Calculated properties

With HSE06 hybrid DFT, we obtain for antifluorite Rb2O (Fm-3m) (at 0.5 GPa) a calculated smallest valence-to-conduction band gap at the same k-point of 3.395 eV.